Simulation summary

crystal	case	theory	remark	overall barrier (largest rise from any state to a later one, desorption included) [eV]
fluorinated α-Al2O3(0001), with 10.2 F per nm²	ligand transfer F* + Al(CH3)3 → CH3* + AlF(CH3)2, which hands CH3 to a top Al atom (originally bonded to 2 O and 2 F; already with 2 CH3 in place of as many F), 1.37 nm² cell	ωB97M-V//r2SCAN+rVV10	r2SCAN+rVV10 missed its lab check on barriers; a lower path may exist; other bonds change too; the barrier may be largely the molecule's release from another site; the product has a lower form; the starting surface has a lower form	4.14